Simulation summary

1. bare Ru(0001) versus methylated amorphous SiO2 (a model of SiOCH), with 2.8 Si-CH3 and 1.4 OH per nm², initial uptake of (benzene)(1,3-cyclohexadiene)ruthenium after the inhibitor (dimethylamino)trimethylsilane (100 Pa; a full layer wherever it stays), precursor at 10 Pa: transition-state theory on optB88-vdW//r2SCAN+rVV10 (no better than guessing on published processes) (remark: r2SCAN+rVV10 missed its lab check on sticking probabilities; first steps on ideal surfaces, not a film's selectivity; one patch of a glass that a learned potential made; the limits are for a further step that takes 1 s or no time; the slab may have a lower form; this approach missed its lab check on selectivity; uptake on Ru(0001) may be too high; uptake on SiOCH may be too low) lower bound on the base-10 logarithm of the uptake rate on Ru(0001) relative to SiOCH at 250 °C 12.2, lower bound on the base-10 logarithm of the uptake rate on Ru(0001) relative to SiOCH at 350 °C 10.5, upper estimate of log10 of the uptake rate on Ru(0001) relative to SiOCH at 250 °C 15.1, upper estimate of log10 of the uptake rate on Ru(0001) relative to SiOCH at 350 °C 15.1